Task: estimate the HSE06+SOC result for n-type carriers in scandium(III) telluride [R-3].
Answer: Seebeck coefficient at 900 K (doping 1e+18 per cm³) 165 μV/K, Seebeck coefficient at 900 K (doping 1e+19 per cm³) -170 μV/K, Seebeck coefficient at 900 K (doping 1e+20 per cm³) -329 μV/K and Seebeck coefficient at 900 K (doping 1e+21 per cm³) -137 μV/K

Q: What does HSE06+SOC give for p-type transport in Ag3Ca2O6Ta [C2/m]?
A: The Seebeck coefficient at 900 K (doping 1e+18 per cm³) is 862 μV/K, the Seebeck coefficient at 900 K (doping 1e+19 per cm³) is 664 μV/K, the Seebeck coefficient at 900 K (doping 1e+20 per cm³) is 465 μV/K and the Seebeck coefficient at 900 K (doping 1e+21 per cm³) is 265 μV/K.

Task: estimate the r²SCAN+SOC result for n-type carriers in AlInN2 [Pmc21].
Answer: Seebeck coefficient at 900 K (doping 1e+18 per cm³) -437 μV/K, Seebeck coefficient at 900 K (doping 1e+19 per cm³) -245 μV/K and Seebeck coefficient at 900 K (doping 1e+20 per cm³) -92 μV/K

Task: estimate the r²SCAN+SOC result for n-type carriers in CuSSrTe2Y [Cmcm] (remark: The undoped crystal's own electrons and holes change the coefficient by 10 μV/K or more up to 10¹⁸ per cm³ at 900 K, and the second set's often at heavier doping and lower temperature too. Those values hang on the gap, and on giving electrons and holes the same relaxation time. r2SCAN usually makes a gap too narrow. HSE06 gives these bands a gap of 1.04 eV).
Answer: Seebeck coefficient at 900 K (doping 1e+18 per cm³) -309 μV/K, Seebeck coefficient at 900 K (doping 1e+19 per cm³) -349 μV/K and Seebeck coefficient at 900 K (doping 1e+20 per cm³) -171 μV/K

Q: What does r²SCAN+SOC give for n-type carriers in HgSe2Zn [Pmn21] (remark: The undoped crystal's own electrons and holes change the coefficient by 10 μV/K or more up to 10¹⁸ per cm³ at 600 K and up to 10¹⁸ at 900 K, and the second set's often at heavier doping and lower temperature too. Those values hang on the gap, and on giving electrons and holes the same relaxation time. r2SCAN usually makes a gap too narrow. HSE06 gives these bands a gap of 0.81 eV)?
A: The Seebeck coefficient at 900 K (doping 1e+18 per cm³) is -176 μV/K and the Seebeck coefficient at 900 K (doping 1e+19 per cm³) is -134 μV/K.

Task: estimate the r²SCAN+SOC result for holes in PrCuSn [P63/mmc] (remark: The undoped crystal's own electrons and holes change the coefficient by 10 μV/K or more up to 10²¹ per cm³ at 300 K, up to 10²¹ at 600 K and up to 10²¹ at 900 K, and the second set's often at heavier doping and lower temperature too. Those values, of which some even have their sign reversed, hang on the overlap, and on giving electrons and holes the same relaxation time. r2SCAN can close a real gap. In the DFT code and without spin-orbit coupling, HSE06 gives these bands no gap).
Answer: Seebeck coefficient at 900 K (doping 1e+18 per cm³) -21 μV/K, Seebeck coefficient at 900 K (doping 1e+19 per cm³) -21 μV/K, Seebeck coefficient at 900 K (doping 1e+20 per cm³) -20 μV/K and Seebeck coefficient at 900 K (doping 1e+21 per cm³) -11 μV/K

Q: What does r²SCAN+SOC give for electrons in CuInTe2 [I-42d] (remark: The undoped crystal's own electrons and holes change the coefficient by 10 μV/K or more up to 10¹⁸ per cm³ at 600 K and up to 10¹⁹ at 900 K, and the second set's often at heavier doping and lower temperature too. Those values hang on the gap, and on giving electrons and holes the same relaxation time. r2SCAN usually makes a gap too narrow. HSE06 gives these bands a gap of 0.80 eV)?
A: The Seebeck coefficient at 900 K (doping 1e+18 per cm³) is -174 μV/K, the Seebeck coefficient at 900 K (doping 1e+19 per cm³) is -214 μV/K and the Seebeck coefficient at 900 K (doping 1e+20 per cm³) is -174 μV/K.

Q: What does HSE06+SOC give for n-type carriers in gunningite (ZnSO4·H2O)?
A: The Seebeck coefficient at 900 K (doping 1e+18 per cm³) is -546 μV/K, the Seebeck coefficient at 900 K (doping 1e+19 per cm³) is -350 μV/K and the Seebeck coefficient at 900 K (doping 1e+20 per cm³) is -166 μV/K.

Task: estimate the r²SCAN+SOC result for n-type carriers in Bi3SbSe6 [P21/m] (remark: The undoped crystal's own electrons and holes change the coefficient by 10 μV/K or more up to 10¹⁸ per cm³ at 600 K and up to 10¹⁹ at 900 K, and the second set's often at heavier doping and lower temperature too. Those values hang on the gap, and on giving electrons and holes the same relaxation time. r2SCAN usually makes a gap too narrow. HSE06 gives these bands a gap of 0.86 eV).
Answer: Seebeck coefficient at 900 K (doping 1e+18 per cm³) -270 μV/K, Seebeck coefficient at 900 K (doping 1e+19 per cm³) -347 μV/K, Seebeck coefficient at 900 K (doping 1e+20 per cm³) -200 μV/K and Seebeck coefficient at 900 K (doping 1e+21 per cm³) -65 μV/K

Task: estimate the r²SCAN+SOC result for p-type transport in Ca2MgMoN4 [Pmn21].
Answer: Seebeck coefficient at 900 K (doping 1e+18 per cm³) 778 μV/K, Seebeck coefficient at 900 K (doping 1e+19 per cm³) 580 μV/K, Seebeck coefficient at 900 K (doping 1e+20 per cm³) 382 μV/K and Seebeck coefficient at 900 K (doping 1e+21 per cm³) 192 μV/K

Task: estimate the hybrid DFT (HSE06) result for holes in HoSF [P4/nmm].
Answer: Seebeck coefficient at 900 K (doping 1e+18 per cm³) 704 μV/K, Seebeck coefficient at 900 K (doping 1e+19 per cm³) 506 μV/K, Seebeck coefficient at 900 K (doping 1e+20 per cm³) 310 μV/K and Seebeck coefficient at 900 K (doping 1e+21 per cm³) 135 μV/K

Task: estimate the HSE06+SOC result for n-type carriers in lithium monosilicide [I41/a].
Answer: Seebeck coefficient at 900 K (doping 1e+18 per cm³) -45 μV/K, Seebeck coefficient at 900 K (doping 1e+19 per cm³) -109 μV/K, Seebeck coefficient at 900 K (doping 1e+20 per cm³) -245 μV/K and Seebeck coefficient at 900 K (doping 1e+21 per cm³) -113 μV/K